DFT results

Crystal; Case; Theory; Remark; Result
hydroxylated α-cristobalite SiO2(101) with 4.9 single silanols per nm²; "reaction O-Cr(C5H5)* + H2O → O-Cr(OH)* + CpH (co-reactant's ligand exchange; following O-H* + CrCp2 → O-Cr(C5H5)* + CpH; the grafted Cr is bonded to one O and one OH of the surface), surface cell area 1.63 nm²"; rev-vdW-DF2//r2SCAN+rVV10; "r2SCAN+rVV10 missed its lab check on barriers; a lower path may exist"; "activation energy from the adsorbed state 1.01 eV; saddle-point energy relative to the separated reactants 0.19 eV; E_b,rev referenced to the adsorbed products 0.72 eV; overall energy barrier including desorption (largest rise from any state to a later one) 1.48 eV"
hydroxylated rutile SnO2(110), with 4.7 terminal OH and 4.7 bridging OH per nm²; reaction OH* + NH3 → NH2* + H2O (surface group's replacement), 1.29 nm² cell; RPBE//r2SCAN+rVV10; "not checked against measurements; sensitive to the slab's thickness"; "activation energy from the adsorbed state 2.47 eV; saddle-point energy relative to the separated reactants 2.27 eV; E_b,rev referenced to the adsorbed products 2.02 eV"
otherwise clean AlN(10-10); "reaction NH2* + H* → NH* + H2(g) (elimination from an adsorbed fragment; the group's H leaves with the other site's H) at two bonded surface atoms (Al-NH2 and N-H), 1.23 nm² cell"; r2SCAN+rVV10; "not checked against measurements; a structure isn't fully relaxed; the surface rearranged as it relaxed"; activation energy relative to the initial point of the path 5.56 eV
2×1-reconstructed Si(001), otherwise H-terminated; reaction GeH3C4H9(g) → GeH2C4H9* + H* (dissociative adsorption) at neighbouring atoms of two dimers in one row (bare Si and bare Si), surface cell area 2.36 nm²; rev-vdW-DF2//r2SCAN+rVV10; "r2SCAN+rVV10 missed its lab check on barriers; the saddle may be that of another motion"; "activation energy from the adsorbed state 0.07 eV; saddle-point energy relative to the separated reactants -0.64 eV; reverse barrier 2.14 eV; effective energy barrier (largest climb from any state to any later state on the path) 0.07 eV"
Si2N2O (amorphous, surface groups per nm²: 1.7 NH2, 3.4 OH, 3.4 NH); etch step (*NH)2(*O)Si(OH) + HF(g) → (*NH)2SiF(OH) + *OH (HF breaking the Si-O back bond, with a neighbouring group of the surface as the proton's relay), Si site with initial bond lengths Si-O 1.62, 1.66 Å and Si-N 1.70, 1.73 Å, breaking the 1.66 Å bond, 1.18 nm² cell; r2SCAN+rVV10; "this method missed its lab check on barriers; a higher saddle may lie on the way; its edge-sharing tetrahedra may be unusually reactive; one patch of a glass that a learned potential made; one site of one small amorphous model; the saddle covers only a later part of the step; the surface is metastable, as it has a lower form"; activation energy from the adsorbed state 2.56 eV
β-ZrF4(-111) slab; ligand transfer F* + HCOOH → HCOO* + HF, which hands HCOO to a top Zr atom (originally bonded to 6 F), surface unit cell of 1.80 nm²; HSE06-D3(BJ)//r2SCAN+rVV10; "r2SCAN+rVV10 missed its lab check on barriers; the barrier may be largely the molecule's release from another site; the saddle may be that of another motion"; "activation energy from the adsorbed state 1.48 eV; transition-state energy vs. reactants at infinite separation 0.34 eV; reverse barrier height referenced to the adsorbed products -0.01 eV"
otherwise clean Ge(111)-2×2 with adatoms; reaction Br* + H* → HBr(g) (recombinative desorption) at an adatom and the nearest rest atom (Ge-Br and Sn-H), 1.66 nm² cell; RPBE//r2SCAN+rVV10; r2SCAN+rVV10 missed its lab check on barriers; "activation energy 0.90 eV; E_b,rev referenced to the adsorbed products 0.18 eV; overall energy barrier including desorption (largest rise from any state to a later one) 0.90 eV"
otherwise H-terminated Ge(110); reaction Si3H8(g) → Si3H7* + H* (dissociative adsorption) at two bonded surface atoms (bare Ge and bare Ge), surface cell area 1.36 nm²; RPBE//r2SCAN+rVV10; "r2SCAN+rVV10 missed its lab check on barriers; a lower path may exist"; "activation energy from the adsorbed state 0.88 eV; saddle-point energy relative to the separated reactants 1.21 eV; reverse barrier 1.89 eV; effective energy barrier (largest climb from any state to any later state on the path) 1.21 eV"
LiF(100); ligand transfer F* + In(CH3)3 → CH3* + InF(CH3)2, which hands CH3 to a top Li atom (originally bonded to 5 F), 1.18 nm² cell; HSE06-D3(BJ)//r2SCAN+rVV10; "r2SCAN+rVV10 missed its lab check on barriers; no saddle was found; the ligand ends on another atom"; activation energy from the adsorbed state 3.23 eV
hydroxylated α-Al2O3(0001), with 15.3 bridging OH per nm²; reaction O-H* + SbCl3 → O-SbCl2* + HCl (first ligand exchange), 1.37 nm² cell; RPBE//r2SCAN+rVV10; "r2SCAN+rVV10 missed its lab check on barriers; a higher saddle may lie on the way"; "activation energy from the adsorbed state 1.15 eV; saddle-point energy relative to the separated reactants 1.10 eV; backward barrier, largest climb from a minimum to a saddle 0.58 eV"
bare TiO2-terminated tetragonal SrTiO3(001); "etch step *TiCl + HCl(g) → *TiCl-Cl + H (on 1 O) (HCl splitting its H-Cl bond; once the site has reacted with 1 HCl), surface unit cell of 1.21 nm²"; r2SCAN+rVV10; "not checked against measurements; a higher saddle may lie on the way; the saddle covers only a later part of the step; the saddle may be that of another motion"; "activation energy from the adsorbed state 0.46 eV; transition-state energy vs. reactants at infinite separation -0.45 eV"
clean InN (10-10) facet; "reaction In(CH3)3(g) → In(CH3)2* + CH3* (dissociative adsorption; In(CH3)2 goes to the N atom and CH3 to the In atom) at two top atoms that face each other across a trough (bare In and bare N), surface cell area 1.61 nm²"; r2SCAN+rVV10; "this method missed its lab check on barriers; no saddle was found; the barrier from the intact adsorbed state is unknown"; activation energy relative to the initial point of the path 0.00 eV
β-Si3N4(0001) with surface group densities of 6.0 nm⁻² for NH2 and 6.0 nm⁻² for NH; "etch step (*N)2SiF2 + PF3(g) → (*N)SiF3 + *N(PF2) (PF3 breaking the Si-N back bond; once the site has reacted with 1 HF; the site also has a dative bond to *NH2), 1.50 nm² supercell"; HSE06-D3(BJ)//r2SCAN+rVV10; "r2SCAN+rVV10 missed its lab check on barriers; other bonds change too"; "activation energy from the adsorbed state 2.34 eV; relative TS energy (separated reactants = 0) 1.94 eV; reverse activation energy from an intermediate 1.48 eV"
3C-SiC(001)-2×1, otherwise covered with H; "reaction C2H2(g) → C2H2* (addition to dangling bonds; one C atom bonds to the bare site) at a bare Si atom, neighbouring Si atom carrying H, lateral cell area 1.52 nm²"; rev-vdW-DF2//r2SCAN+rVV10; r2SCAN+rVV10 missed its lab check on barriers; "activation energy from the adsorbed state 0.10 eV; saddle-point energy relative to the separated reactants -0.06 eV; reverse barrier 0.86 eV; effective energy barrier (largest climb from any state to any later state on the path) 0.10 eV"
a-ZrSiO4; reaction Zr-O + NH3 → Zr-NH2 + H-O of one molecule with one Zr-O bond, reaction at one typical 2.19 Å bond, where the attacked Zr has 7 O ligands and the departing O binds 1 Si and 2 Zr at 102° and 105° to that bond; rev-vdW-DF2 on r2SCAN+rVV10 geometries; "barely checked against measurements; a learned potential made the glass; other bonds change too; probably about 0.2 eV too low, to judge by coupled cluster on molecules; the search is unsure in glasses with a metal; includes the molecule's move from another atom, where it may react more easily; leaves out any barrier to the bond's final parting"; activation barrier ΔE‡ referenced to the molecule's most stable precursor state at the bond 1.58 eV
InP(110) clean surface; reaction H2O → OH* + H* (dissociative adsorption), surface cell area 1.47 nm²; HSE06-D3(BJ)//r2SCAN+rVV10; r2SCAN+rVV10 missed its lab check on barriers; "activation energy from the adsorbed state 1.60 eV; saddle-point energy relative to the separated reactants 0.68 eV; reverse activation energy from an intermediate 0.21 eV"